DFT results

## ordered BeS0.5Se0.5 (space group I-42d)
DFT-r2SCAN results
V/N: 15.8 Å³/atom

## LuBiO3 (space group R-3)
DFT-PBEsol results
V/N: 14.7 Å³/atom

## Mg2MoO5 (space group Cmcm)
MACE-MPA-0 (machine-learned potential) results
V/N: 12.4 Å³/atom

## HfSn2O6 (space group P-31m), ε_[0001] = +2.4%, uniaxial
DFT-HSE06 results
V/N: 12.2 Å³/atom